First-principles data

amorphous HfO2 with 6.7 OH per nm², reaction O-H* + SiH3(nBu) → O-SiH2(nBu)* + H2 (SiH3(nBu) = butylsilane), 1.19 nm² cell
functional: HSE06-D3(BJ)//r2SCAN+rVV10
remark: not checked against measurements; one patch of a glass that a learned potential made
ΔE, separated reactants → adsorbed products: -1.49 eV
overall energy change of reaction from isolated reactants to isolated products: -1.38 eV
ΔE_r for non-interacting reactants going to non-interacting products, with the surface annealed: -1.54 eV
E_des of the gaseous product: 0.10 eV

low-cristobalite SiO2(101) carrying 4.9 Si-H moieties per nm², reaction Si-H* + Hf(NEtMe)4 → Si-Hf(NEtMe)3* + HNEtMe (Hf(NEtMe)4 = tetrakis(ethylmethylamido)hafnium), 1.63 nm² cell
functional: HSE06-D3(BJ)//r2SCAN+rVV10
remark: not checked against measurements
ΔE, separated reactants → adsorbed products: -0.03 eV
overall energy change of reaction from isolated reactants to isolated products: 0.20 eV
E_des of the gaseous product: 0.24 eV

clean (100)-oriented TiN surface, reaction [C6H5N]H* + MoO2(acac)2 → [C6H5N]MoO2(acac)* + Hacac (MoO2(acac)2 = bis(acetylacetonato)dioxomolybdenum) at a full inhibitor layer of aniline (bound by aniline → C6H6N* + ½ H2; 4.5 per nm²), less one molecule per cell,, 1.78 nm² cell
functional: rev-vdW-DF2//r2SCAN+rVV10
remark: not checked against measurements
ΔE, separated reactants → adsorbed products: -0.28 eV
overall energy change of reaction from isolated reactants to isolated products: -0.68 eV

bare Cu(111) surface, reaction Ru(EtCp)2 → C14H17Ru* + H* (by C-H scission; Ru(EtCp)2 = bis(ethylcyclopentadienyl)ruthenium) at a full inhibitor layer of butanoic acid (bound by nPrCOOH → C4H7O2* + ½ H2; 6.1 per nm²), less one molecule per cell,, 1.48 nm² cell
functional: optB88-vdW//r2SCAN+rVV10
remark: not checked against measurements; the inhibitors move aside, over an unknown barrier
ΔE, separated reactants → adsorbed products: 1.23 eV

bare W(110) surface, reaction [C6H12BO2]* + MoCl5 → Cl* + [C6H12BO2]MoCl4* at a full inhibitor layer of pinacolborane (bound by HBpin → BC6H12O2* + ½ H2; 2.7 per nm²), 1.48 nm² cell
functional: optB88-vdW//r2SCAN+rVV10
remark: not checked against measurements; other bonds change too
ΔE, separated reactants → adsorbed products: -4.15 eV